Calculated properties

formula & method & remark & O adsorbate energy [eV] \\
\hline
Ir3Ru/Ru(0001) at −1.2% strain, 160 °C, 10000 Pa & PBE & counted from water less hydrogen & 0.85 \\